rhombohedral BiAlO₃, -2% biaxial strain in the (0001) plane by HSE06@PBE -> calculated band gap 4.03 eV
ordered GeS₀.₅Se₀.₂₅Te₀.₂₅ (space group #6), -1% uniaxial strain along [100] by HSE06@PBE -> calculated band gap 1.01 eV